Formula	Symmetry	Functional	net magnetic moment μ [μB per atom]
CaCdZn	No. 62	DFT-r2SCAN	0.00